We ran rev-vdW-DF2 on antiparallel bilayer SnS2 sliding from AbC AcB to AbC BaC stacking (stacking sequence read from the bottom up, capital letters denote anions) (remark: not checked against measurements) and found that its lattice const. (fixed to the 1L value) is 3.676 Å, its change in the vacuum-to-vacuum electric potential difference, top minus bottom is -37.3 mV, its switchable out-of-plane polarization P_2D (half the absolute change in dipole per area) is 0.165 pC/m, its monolayer 2D elastic constant C11 is 72.2 N/m and its monolayer 2D elastic constant C12 is 17.1 N/m.